r2SCAN, for its lowest face gives ScHf3N4 (Pm-3m) an E_surf of 1.62 J m-2 and a work function of 1.91 eV. r2SCAN, for its lowest face predicts that RbBa4Nb13O22 (I4mm, #107) has an E_surf of 0.32 J m-2 and a work function of 1.30 eV.